First-principles data

compound	space group	method	theoretical band gap [eV]
CdS2O6F2	P-3	r2SCAN+rVV10	5.24